DFT-r2SCAN run on ordered Hf0.5Zr0.5O2 in P21, Ti at an interstitial site (Ti_i), an ordered alloy (remark: this charge state isn't settled) finished: nearest-neighbor Ti-O distance (charge state +4) = 1.90 Å, nearest-neighbor Ti-O distance (charge state +3) = 1.92 Å, nearest-neighbor Ti-O distance (charge state +2) = 1.94 Å, nearest-neighbor Ti-O distance (charge state +1) = 1.95 Å, nearest-neighbor Ti-O distance (charge state 0) = 2.03 Å